Formula & System & Theory & Remark & Thermochemical threshold energy at 0 K [eV] \\
\hline
dissociative electron ionisation of isolated C2H5Cl (products: CH2Cl, CH3⁺, 2 e⁻) & parent molecule: chloroethane & B2GP-PLYP-D3(BJ)//ωB97X-D3(BJ) & this method's mean absolute error is over its lab check's limit & 13.46 \\
gas-phase dissociative electron attachment e⁻ + RhCp(C2Me2)(CO) → Rh(C2Me2)(CO) + Cp⁻ & C2Me2: 2-butyne & PBE0-D3(BJ)//ωB97X-D3(BJ) & not checked against measurements & 1.59 \\
gas-phase dissociative electron attachment e⁻ + EtOH → CH3CHOH⁻ + H & parent molecule: ethanol & B2GP-PLYP-D3(BJ)//ωB97X-D3(BJ) & not checked against measurements & 4.29 \\
gas-phase dissociative ionization e⁻ + ZrCl(NMe2) → Zr(NMe2) + Cl⁺ + 2 e⁻ & - & r2SCAN-D4//ωB97X-D3(BJ) & not checked against measurements; a ground state's spin is unsure & 18.53 \\
production of NH2⁻ plus TaCl3 by dissociative attachment of a free electron to vapor-phase TaCl3(NH2) & - & B2GP-PLYP-D3(BJ)//ωB97X-D3(BJ) & not checked against measurements; a ground state's spin is unsure & 3.46 \\
gas-phase dissociative electron attachment e⁻ + SbCl2(OEt) → SbCl(OEt)⁻ + Cl & - & B2GP-PLYP-D3(BJ)//ωB97X-D3(BJ) & not checked against measurements & 2.07 \\
the gas-phase dissociative ionization e⁻ + Ir(MeCp)(CO) → Ir(CO) + MeCp⁺ + 2 e⁻ & - & r2SCAN-D4//ωB97X-D3(BJ) & not checked against measurements; a ground state's spin is unsure & 11.05 \\
dipolar dissociation (DD) channel e⁻ + RuF2Cl2 → Cl⁻ + [RuF2Cl]⁺ + e⁻ (gas phase) & - & CCSD(T)//ωB97X-D3(BJ) & not checked against measurements; some of this molecule's thresholds have a large triples correction; a ground state's spin is unsure & 8.85 \\
formation of Cl⁻ and neutral SnCl3(py) by DEA to SnCl4(py) in the gas phase & py: pyridine & r2SCAN-D4//ωB97X-D3(BJ) & not checked against measurements & -0.28 \\
gas-phase dissociative ionization e⁻ + CuCp(CNMe) → Cu(CNMe) + Cp⁺ + 2 e⁻ & CNMe: methyl isocyanide & B2GP-PLYP-D3(BJ)//ωB97X-D3(BJ) & not checked against measurements & 12.14 \\
process TaF(g) + e⁻ → Ta⁺(g) + F(g) + 2e⁻ & - & r2SCAN-D4//ωB97X-D3(BJ) & not checked against measurements; an atom's spin-orbit lowering may be too small & 13.27 \\
gas-phase ion-pair formation e⁻ + SnEt2Cl2 → SnEtCl2⁻ + C2H5⁺ + e⁻ & - & ωB97M-V//ωB97X-D3(BJ) & not checked against measurements & 7.62 \\
dissociative electron ionisation of an isolated PdH2 molecule into PdH⁺, atomic hydrogen and 2 outgoing electrons & - & PBE0-D3(BJ)//ωB97X-D3(BJ) & not checked against measurements; a species has a lower, rearranged form & 9.86 \\
gas-phase dissociative ionization e⁻ + TeEtF → TeEt + F⁺ + 2 e⁻ & - & PBE0-D3(BJ)//ωB97X-D3(BJ) & not checked against measurements & 20.90 \\
dissociative electron attachment to gas-phase AlFI2 yielding I⁻ and AlFI & - & ωB97M-V//ωB97X-D3(BJ) & not checked against measurements & 0.45 \\
gas-phase dissociative ionization e⁻ + TiCp2 → TiCp + Cp⁺ + 2 e⁻ & - & r2SCAN-D4//ωB97X-D3(BJ) & not checked against measurements; a ground state's spin is unsure & 12.88 \\
the gas-phase dissociative ionization e⁻ + SiF(OEt) → Si(OEt)⁺ + F + 2 e⁻ & - & ωB97M-V//ωB97X-D3(BJ) & not checked against measurements & 12.49 \\
the gas-phase dissociative ionization e⁻ + B(CH2tBu)Cl2 → B(CH2tBu)Cl + Cl⁺ + 2 e⁻ & - & B2GP-PLYP-D3(BJ)//ωB97X-D3(BJ) & not checked against measurements & 17.96 \\
ionizing electron–FeH2(CO) collision yielding a rearranged FeH2 cation, neutral CO and 2 free electrons in the gas phase & - & PBE0-D3(BJ)//ωB97X-D3(BJ) & not checked against measurements; a ground state's spin is unsure & 8.27 \\
the gas-phase dissociative ionization e⁻ + IrClBr3 → IrBr3 + Cl⁺ + 2 e⁻ & - & r2SCAN-D4//ωB97X-D3(BJ) & not checked against measurements; a ground state's spin is unsure & 15.49 \\
the gas-phase dissociative ionization e⁻ + InH2(NMe3) → InH(NMe3)⁺ + H + 2 e⁻ & - & r2SCAN-D4//ωB97X-D3(BJ) & not checked against measurements & 8.34 \\
dissociative attachment of a free electron to an isolated WI molecule producing W and I⁻ & - & r2SCAN-D4//ωB97X-D3(BJ) & not checked against measurements; a ground state's spin is unsure & -0.10 \\
dipolar dissociation (DD) channel e⁻ + TaHCl3 → H⁻ + [TaCl3]⁺ + e⁻ (gas phase) & - & B2GP-PLYP-D3(BJ)//ωB97X-D3(BJ) & not checked against measurements & 9.78 \\
dissociative electron ionisation of an isolated TaH2Cl2 molecule into TaH2Cl⁺, atomic chlorine and 2 outgoing electrons & - & PBE0-D3(BJ)//ωB97X-D3(BJ) & not checked against measurements & 12.75 \\
the gas-phase dissociative ionization e⁻ + NiCp(OH) → Ni(OH)⁺ + Cp + 2 e⁻ & - & r2SCAN-D4//ωB97X-D3(BJ) & not checked against measurements & 11.98 \\
the gas-phase dissociative electron attachment e⁻ + WF3Cl2 → WF3Cl + Cl⁻ & - & ωB97M-V//ωB97X-D3(BJ) & not checked against measurements; a ground state's spin is unsure & -0.28 \\
the gas-phase dissociative ionization e⁻ + SiHEt2 → SiHEt + C2H5⁺ + 2 e⁻ & - & r2SCAN-D4//ωB97X-D3(BJ) & not checked against measurements & 10.90 \\
the gas-phase dissociative electron attachment e⁻ + FeBr2 → FeBr⁻ + Br & - & r2SCAN-D4//ωB97X-D3(BJ) & not checked against measurements & 2.42 \\
the gas-phase dissociative ionization e⁻ + SnCl2Br2 → SnCl2Br⁺ + Br + 2 e⁻ & - & CCSD(T)//ωB97X-D3(BJ) & not checked against measurements & 11.51 \\
gas-phase dissociative ionization e⁻ + SiMe3(O2CH) → SiMe3⁺ + O2CH + 2 e⁻ & - & B2GP-PLYP-D3(BJ)//ωB97X-D3(BJ) & not checked against measurements & 11.67 \\
gas-phase ion-pair formation e⁻ + Zr(CH2Ph)Cl3 → ZrCl3⁻ + CH2Ph⁺ + e⁻ & - & B2GP-PLYP-D3(BJ)//ωB97X-D3(BJ) & not checked against measurements; a ground state's spin is unsure; spin-contaminated & 8.70 \\
the gas-phase dissociative ionization e⁻ + MoO2(Me-amd) → MoO2 + Me-amd⁺ (rearranged) + 2 e⁻ & Me-amd: N,N'-dimethylacetamidinato & PBE0-D3(BJ)//ωB97X-D3(BJ) & not checked against measurements & 13.22 \\